Calculations on Ge₂ON₂ (Cmc2₁) with HSE yield a formation energy from the elements of -0.59 eV per atom.

Calculations on Dy2CrGeO8 (I-4m2) with r²SCAN yield a formation energy from the elements of -2.79 eV per atom.

With GGA-PBE, we obtain for W₄KP₅ (P6₃/mmc) a formation energy from the elements of -0.40 eV per atom.

With r²SCAN, we obtain for SnPt₄RhP (P4/mmm) a formation energy from the elements of -0.46 eV per atom.

With r2SCAN+rVV10, we obtain for SnCoTh (P6̄2m) a formation energy from the elements of -0.46 eV per atom.

With r2SCAN+U, we obtain for TlMnSbO5 (P1) a formation energy from the elements of -1.33 eV per atom.

Calculations on Zr₇Y₃Si₆ (Pm) with r²SCAN yield a formation energy from the elements of -0.80 eV per atom.

With r²SCAN, we obtain for LaCu2Si2 (I4/mmm) a formation energy from the elements of -0.61 eV per atom.

With r2SCAN+rVV10, we obtain for Ga₃ScP₄ (I4̄2m) a formation energy from the elements of -0.59 eV per atom.

Calculations on TiPb₃O₆ (R3) with r²SCAN yield a formation energy from the elements of -1.77 eV per atom.

With r²SCAN, we obtain for Np2Cu4As5 (I4/mmm) a formation energy from the elements of -0.57 eV per atom.

With r²SCAN, we obtain for Cu3HgGaS4 (Cm) a formation energy from the elements of -0.36 eV per atom.